DFT results

| crystal | system | method | remark | result |
|---|---|---|---|---|
| uncovered Ir(111) surface | reaction GaMe3 → GaMe2* + Me* (dissociative adsorption), surface cell area 1.02 nm² | RPBE//r²SCAN+rVV10 | not checked against measurements | reaction energy (from the separated reactants to the product) -0.65 eV |
| aqueous cleavage of the Si-O bond of Si(OPO(OH)2)(OSiH3)2-OSiH3 (a cluster model of SiO2) by H3PO4 | 3 extra explicit H2O, [etchant] = 1 M, associative pathway | PBE0-D3(BJ)/SMD//B3LYP-D4 | this method missed its lab check; the change with temperature is unreliable | log10 of the Eyring rate per bond in s⁻¹ (80 °C, 1 mol/L of etchant) 5.5; log10 of the Eyring rate per bond in s⁻¹ (160 °C, 1 mol/L of etchant) 5.3 |